Simulation summary

Within PBE0-D3(BJ)//ωB97X-D3(BJ), the gas-phase protolysis BCl(OCH3)2 + CH3OH → B(OCH3)3 + HCl is found to have a ΔHr(T = 298 K) of -39.1 kJ/mol.